DFT results

Nb6SbTe (Pm-3) was studied in r2SCAN, where its V_zz(Nb) equals 2.15 ×10²¹ V/m², its EFG asymmetry parameter η at the Nb site equals 0.97, its magnitude of e²qQ/h at the Nb site equals 16.6 MHz, its maximum niobium nuclear quadrupole resonance (NQR) frequency equals 2.54 MHz, its V_zz(Sb) equals 0.00 ×10²¹ V/m² and its V_zz(Te) equals 0.00 ×10²¹ V/m². Within r2SCAN+rVV10, C4H10Cl2GaN (P21/c) is found to have a V_zz(N) of 3.58 ×10²¹ V/m², an EFG asymmetry parameter η at the N site of 0.91, a magnitude of e²qQ/h at the N site of 1.77 MHz, a maximum nitrogen nuclear quadrupole resonance (NQR) frequency of 1.73 MHz, a V_zz(Ga) of 3.52 ×10²¹ V/m² and an EFG asymmetry parameter η at the Ga site of 0.93. Within r2SCAN, Sc2TiZn (P4/mmm) is found to have a V_zz(Sc) of -1.23 ×10²¹ V/m², an EFG asymmetry parameter η at the Sc site of 0.00, a magnitude of e²qQ/h at the Sc site of 6.55 MHz, a maximum scandium nuclear quadrupole resonance (NQR) frequency of 1.40 MHz, a V_zz(Ti) of -0.04 ×10²¹ V/m² and an EFG asymmetry parameter η at the Ti site of 0.00. titanium tritelluride (P21/m) was studied in r2SCAN+rVV10, where its V_zz(Ti) equals 1.11 ×10²¹ V/m², its EFG asymmetry parameter η at the Ti site equals 0.25, its magnitude of e²qQ/h at the Ti site equals 6.65 MHz and its maximum titanium nuclear quadrupole resonance (NQR) frequency equals 1.42 MHz. Within r2SCAN+rVV10, Bi2In4Ba3 (C2/m) is found to have a V_zz(Bi) of -67.4 ×10²¹ V/m², an EFG asymmetry parameter η at the Bi site of 0.16, a magnitude of e²qQ/h at the Bi site of 688 MHz and a maximum bismuth nuclear quadrupole resonance (NQR) frequency of 114 MHz. Within r2SCAN, PbAgCsF6 (P312) is found to have a V_zz(Cs) of -3.18 ×10²¹ V/m², an EFG asymmetry parameter η at the Cs site of 0.00, a magnitude of e²qQ/h at the Cs site of 0.263 MHz, a maximum cesium nuclear quadrupole resonance (NQR) frequency of 0.056 MHz, a V_zz(Ag) of 3.93 ×10²¹ V/m² and an EFG asymmetry parameter η at the Ag site of 0.00. Within r2SCAN, CrAgGeSe3 (Cmcm) is found to have a V_zz(Ge) of -8.12 ×10²¹ V/m², an EFG asymmetry parameter η at the Ge site of 0.55, a magnitude of e²qQ/h at the Ge site of 38.5 MHz and a maximum germanium nuclear quadrupole resonance (NQR) frequency of 6.25 MHz. Pd3NiTi2HfAs4 (Pm) was studied in r2SCAN, where its V_zz(Hf) equals -10.9 ×10²¹ V/m², its EFG asymmetry parameter η at the Hf site equals 0.91, its magnitude of e²qQ/h at the Hf site equals 890 MHz, its maximum hafnium nuclear quadrupole resonance (NQR) frequency equals 174 MHz, its V_zz(Ni) equals -0.92 ×10²¹ V/m² and its EFG asymmetry parameter η at the Ni site equals 0.74. Within r2SCAN, Pt2Rh9Ru (P4/mmm) is found to have a V_zz(Ru) of -0.83 ×10²¹ V/m², an EFG asymmetry parameter η at the Ru site of 0.00, a magnitude of e²qQ/h at the Ru site of 9.19 MHz and a maximum ruthenium nuclear quadrupole resonance (NQR) frequency of 2.76 MHz. Within r2SCAN, Ba2PdZn6Ga (R-3m) is found to have a V_zz(Ba) of -8.83 ×10²¹ V/m², an EFG asymmetry parameter η at the Ba site of 0.00, a magnitude of e²qQ/h at the Ba site of 50.4 MHz, a maximum barium nuclear quadrupole resonance (NQR) frequency of 25.2 MHz, a V_zz(Pd) of 1.57 ×10²¹ V/m² and an EFG asymmetry parameter η at the Pd site of 0.00. Within r2SCAN, barium neodymium niobate (C2/m) is found to have a V_zz(Ba) of -5.45 ×10²¹ V/m², an EFG asymmetry parameter η at the Ba site of 0.66, a magnitude of e²qQ/h at the Ba site of 31.1 MHz, a maximum barium nuclear quadrupole resonance (NQR) frequency of 16.6 MHz, a V_zz(Nb) of 0.73 ×10²¹ V/m² and an EFG asymmetry parameter η at the Nb site of 0.90. Al2GaPtSr (I4mm) was studied in r2SCAN, where its V_zz(Sr) equals 4.29 ×10²¹ V/m², its EFG asymmetry parameter η at the Sr site equals 0.00, its magnitude of e²qQ/h at the Sr site equals 31.7 MHz, its maximum strontium nuclear quadrupole resonance (NQR) frequency equals 5.28 MHz, its V_zz(Ga) equals -0.60 ×10²¹ V/m² and its EFG asymmetry parameter η at the Ga site equals 0.00. Within r2SCAN+rVV10, PbCa2Cl6 (P-31m) is found to have a V_zz(Ca) of 0.52 ×10²¹ V/m², an EFG asymmetry parameter η at the Ca site of 0.00, a magnitude of e²qQ/h at the Ca site of 0.508 MHz, a maximum calcium nuclear quadrupole resonance (NQR) frequency of 0.109 MHz, a V_zz(Pb) of 2.40 ×10²¹ V/m² and an EFG asymmetry parameter η at the Pb site of 0.00. CuCaSrGe2Si (Fmmm) was studied in r2SCAN, where its V_zz(Ge) equals 7.01 ×10²¹ V/m², its EFG asymmetry parameter η at the Ge site equals 0.24, its magnitude of e²qQ/h at the Ge site equals 33.2 MHz, its maximum germanium nuclear quadrupole resonance (NQR) frequency equals 5.51 MHz, its V_zz(Si) equals 2.44 ×10²¹ V/m² and its EFG asymmetry parameter η at the Si site equals 0.69. Within r2SCAN, PbGa2O5 (Cmcm) is found to have a V_zz(Pb) of 5.64 ×10²¹ V/m², an EFG asymmetry parameter η at the Pb site of 0.36, a V_zz(Ga) of 2.82 ×10²¹ V/m², an EFG asymmetry parameter η at the Ga site of 0.59, a magnitude of e²qQ/h at the Ga site of 11.7 MHz and a maximum gallium nuclear quadrupole resonance (NQR) frequency of 6.16 MHz. Mg2AgGa7 (P-4m2) was studied in r2SCAN, where its V_zz(Mg) equals 0.54 ×10²¹ V/m², its EFG asymmetry parameter η at the Mg site equals 0.35, its magnitude of e²qQ/h at the Mg site equals 2.59 MHz, its maximum magnesium nuclear quadrupole resonance (NQR) frequency equals 0.759 MHz, its V_zz(Ag) equals -1.79 ×10²¹ V/m² and its EFG asymmetry parameter η at the Ag site equals 0.00. Within r2SCAN, Al9Pd3La2 (Cmcm) is found to have a V_zz(La) of 0.67 ×10²¹ V/m², an EFG asymmetry parameter η at the La site of 0.36, a magnitude of e²qQ/h at the La site of 3.35 MHz and a maximum lanthanum nuclear quadrupole resonance (NQR) frequency of 0.708 MHz. Sn2Ni2HfSc (P3m1) was studied in r2SCAN, where its V_zz(Sc) equals -0.41 ×10²¹ V/m², its EFG asymmetry parameter η at the Sc site equals 0.00, its magnitude of e²qQ/h at the Sc site equals 2.20 MHz, its maximum scandium nuclear quadrupole resonance (NQR) frequency equals 0.472 MHz, its V_zz(Hf) equals 0.23 ×10²¹ V/m² and its EFG asymmetry parameter η at the Hf site equals 0.00. Within r2SCAN+U, RhNiSr2O6 (Fm-3m) is found to have a V_zz(Sr) of 0.33 ×10²¹ V/m², an EFG asymmetry parameter η at the Sr site of 0.00, a magnitude of e²qQ/h at the Sr site of 2.40 MHz, a maximum strontium nuclear quadrupole resonance (NQR) frequency of 0.400 MHz, a V_zz(Ni) of -0.079 ×10²¹ V/m² and an EFG asymmetry parameter η at the Ni site of 0.00. Mn6Mg4RbO15 (Im-3m) was studied in r2SCAN+U, where its V_zz(Rb) equals 0.00 ×10²¹ V/m², its V_zz(Mg) equals 1.00 ×10²¹ V/m², its EFG asymmetry parameter η at the Mg site equals 0.00, its magnitude of e²qQ/h at the Mg site equals 4.82 MHz, its maximum magnesium nuclear quadrupole resonance (NQR) frequency equals 1.44 MHz and its V_zz(Mn) equals 1.95 ×10²¹ V/m². La2CuZn4Al3 (P-4m2) was studied in r2SCAN, where its V_zz(La) equals 5.14 ×10²¹ V/m², its EFG asymmetry parameter η at the La site equals 0.31, its magnitude of e²qQ/h at the La site equals 25.6 MHz, its maximum lanthanum nuclear quadrupole resonance (NQR) frequency equals 5.43 MHz, its V_zz(Cu) equals 0.36 ×10²¹ V/m² and its EFG asymmetry parameter η at the Cu site equals 0.00. Within r2SCAN, YVFe10Co (Imm2) is found to have a V_zz(Y) of 2.44 ×10²¹ V/m², an EFG asymmetry parameter η at the Y site of 0.25, a V_zz(V) of -2.34 ×10²¹ V/m², an EFG asymmetry parameter η at the V site of 0.32, a magnitude of e²qQ/h at the V site of 2.94 MHz and a maximum vanadium nuclear quadrupole resonance (NQR) frequency of 0.624 MHz. MgHgTe2 (P-4m2) was studied in r2SCAN+rVV10, where its V_zz(Mg) equals 0.199 ×10²¹ V/m², its EFG asymmetry parameter η at the Mg site equals 0.00, its magnitude of e²qQ/h at the Mg site equals 0.957 MHz, its maximum magnesium nuclear quadrupole resonance (NQR) frequency equals 0.287 MHz, its V_zz(Te) equals -18.2 ×10²¹ V/m² and its EFG asymmetry parameter η at the Te site equals 0.94. Within r2SCAN+rVV10, Y7SbP5 (Cmcm) is found to have a V_zz(Sb) of -11.5 ×10²¹ V/m², an EFG asymmetry parameter η at the Sb site of 0.77, a magnitude of e²qQ/h at the Sb site of 151 MHz and a maximum antimony nuclear quadrupole resonance (NQR) frequency of 41.6 MHz.